Ti2Nb3S2 (space group I4/mmm) by r²SCAN, from the Fermi surface => mean plasma energy ħω_p 4.28 eV
Ca2SiC2 (space group Ibam) by DFT-HSE06 => theoretical band gap 1.11 eV
LiYCu2Sb2 (space group P-3m1) by DFT-r2SCAN => volume 19.5 Å3/atom
Li4TaB4 (space group P-3m1) by DFT-r2SCAN => enthalpy of formation -0.40 eV/atom
Zn2PoO3Br2 (space group Pccn) by DFT-r2SCAN => high-frequency dielectric constant 4.19
Cs2LiAsO4 (space group Cmc21) by DFT-r2SCAN (remark: without LO-TO splitting) => highest optical phonon frequency at Γ 845 cm-1
Ni3FeO4 (space group C2/m) by r²SCAN+U => net magnetization 0.25 μ_B/atom
MgPtGa (space group Pnma) by DFT-r2SCAN => bandwidth of hyperbolic dispersion 0.00 eV, C* 15, CIE L* 85, a* (redness/greenness) 2, CIE b* 14, minimum plasma energy over polarizations 5.23 eV
CaPb2TeO6 (space group P21/c) by r²SCAN+rVV10 => pressure derivative of the average refractive index (dn/dP) 4.93 10⁻³ per GPa, largest stress-optical coefficient 15.24 per TPa, maximum acousto-optic figure of merit M2 for longitudinal waves 13.6 10⁻¹⁵ s³/kg, maximum n⁷p²/(ρv) for Brillouin scattering 141.6 10⁻⁹ m² s/kg
ruthenium tetraphosphide (RuP4) (space group C2/c) by DFT-r2SCAN (remark: without LO-TO splitting) => highest optical phonon frequency at Γ 573 cm-1
BaAgSeF (space group P4/nmm) by G0W0@r²SCAN (with r²SCAN's spin-orbit coupling added) => theoretical spin-orbit-corrected G0W0 minimum direct gap 2.58 eV, smallest vertical gap minus band gap by single-shot GW including spin-orbit effects 0.00 eV
NdGaSb2 (space group I-42d) by PBEsol, quasi-harmonic to first order => PBEsol mean coefficient of linear thermal expansion (CLTE) between 300 and 1000 K 12.2 ppm/°C, αL (directional mean, 300 K, PBEsol) 11.9 ppm/°C, average Grüneisen parameter at room temperature (PBEsol) 1.50, αV BT (300 K, PBEsol) 2.34 MPa/K